Compound, Symmetry, Case, Theory, Remark, Result
C-type scandium oxide, -, "vacancy-assisted diffusion of substitutional zinc on scandium sites, path: the lowest for long-range travel, charge -4", r²SCAN, the pair may not be bound; a rival form or path lies close; not checked against measurements, "lowest principal value of the elastic dipole difference, saddle point minus orientation-averaged ground state (positive = expansive) -7.4 eV; intermediate principal value of the saddle-point elastic dipole tensor relative to the orientation-averaged ground state (positive = expansive) 2.5 eV; maximum eigenvalue of the elastic dipole difference P_saddle − ⟨Pgs⟩, with ⟨ ⟩ the average over orientations (positive = expansive) 8.9 eV"
GaAl7N8, Cm, "vanadium (V, which isn't a vacancy) on Al's site, an ordered alloy, on the 4b site with 4 N neighbours at a mean 1.89 Å", DD-RSH-CAM, this method missed its lab check, highest stable charge q 2 e; minimum stable charge state -1 e
reaction SiH3N(CH3)2* → SiH2N(CH3)2* + H* on Si-terminated MnP-type RhSi(011) (axes b < a < c) precovered with 3.8 CH2CHCH2 per nm², -, supercell area of 1.58 nm², r²SCAN+rVV10//rev-vdW-DF2, "the same calculation in rev-vdW-DF2 missed its lab check on clean surfaces' barriers; the layer has a lower arrangement that the search missed; the layer rearranges into a higher form than its reference, and a lower one may exist; any barrier to entering the layer is left out", ETS relative to the gas-phase reactant -0.83 eV
single S atom adsorbed on Ir(100), -, -, r²SCAN+rVV10, this method missed its lab check on barriers, lowest hopping diffusion barrier 0.951 eV
clean Pt(111) single-crystal surface, -, "ordered monolayer of the alcohol C10H5F17O (R-OH → RO* + ½ H2, R = 1H,1H,2H,2H-perfluorodecyl), 1-molecule cell, 2.5 molecules/nm²", optB88-vdW on rev-vdW-DF2 geometries, not checked against measurements; noisy by about 0.05 eV, work function Φ of the uncoated substrate 6.00 eV
Si_Se in free-standing monolayer GaSe, -, -, rev-vdW-DF2, not checked against measurements, formation energy when neutral (from diamond-structure Si and solid Se) 2.63 eV
Ge(001)-2x1:H, -, "reaction SiH3(g) + H* → SiH4(g) (abstraction by a radical) at a surface Ge atom, 2.56 nm² supercell", RPBE//r²SCAN+rVV10, r2SCAN+rVV10 missed its lab check on barriers; no saddle was found, "overall barrier height, largest energy difference between any state and a later, higher one, counting desorption 0.00 eV"
4-cation-layer rutile (P42/mnm) TiO2(110) slab in vacuum, -, "2×1 supercell, on each face 1 × (3 O → 2 N) per 38 Å²", r²SCAN on r²SCAN+rVV10 geometries, not checked against measurements, "surface formation energy (mean of both faces, relative to the crystal and free NH3 and H2O at 0 K) 2.6 J m⁻²; formation energy from the clean slab per 2 N substituted for 3 O (NH3 consumed, H2O released, negative if exothermic) 4.892 eV; magnitude of the vacuum-level offset between the two faces 0.00 eV"
bare (-111) surface of monoclinic ZrO2, -, "surface Zr atom (bonded to 6 O, and to O of the adsorbate; 1.4 Å below the adsorbate-free surface's top heavy atom; one of 2 alike) beside reacted CF3COOH (split into C2F3O2 (on Zr) and H (on O)), 0.75 nm⁻² coverage", HSE06 ΔSCF on r²SCAN+rVV10 geometries, "its lab check passed, but had no case like this; other products may be lower; less sure for a transition metal in a compound", EB(Zr 3d5/2) − EB(substrate Zr 3d5/2) 0.03 eV
"InSb:S (F-43m, N_S = 9.0×10²⁰ cm⁻³, 6.25% of Sb sites)", -, "periodic doping, neutral charge state, lattice vectors held at pristine r2SCAN+rVV10 values, SOC off", TASK on r²SCAN geometries, the same calculation in HSE06 missed its lab check; the Fermi level is uncertain; the sampled k-points may miss some valleys, Fermi energy EF above the valence-band maximum (VBM) 1.380 eV; absorption-edge blueshift 1.074 eV
SiH2Cl2* → SiH2Cl* + Cl* on Co/Si-terminated CoSi(100) with 0.6 iPr-dad per nm², -, "1.56 nm² cell, iPr-dad: 1,4-diisopropyl-1,4-diazabutadiene", optB88-vdW//rev-vdW-DF2, "the same calculation in rev-vdW-DF2 missed its lab check on clean surfaces' barriers; an adsorbed state may be short-lived; the barrier may be far too high, as the path may not begin at the reactant's lowest pose", activation energy (Ea) relative to the adsorbed reactant state 0.48 eV
OH-terminated amorphous InGaZnO4 (6.9 OH nm⁻²), -, "N atom (in C6H19N3OTa; bonded to 2 C and Ta, and to Ga of the surface) of the adsorbed product of the step O-Ta(NMe2)4* + H2O → O-Ta(NMe2)3(OH)* + HNMe2 (earlier: Ta(NMe2)5 binds at O-H and loses NMe2 as HNMe2), 0.86 nm⁻² coverage", r²SCAN ΔSCF on r²SCAN+rVV10 geometries, "its lab check passed, but had no case like this; one small patch, and a learned potential made the glass; the surface is metastable, as it has a lower form; the product may have lower forms", "N 1s core-level binding energy (CLBE, from the surface's pre-adsorption vacuum level, aligned to one measured peak) 403.19 eV"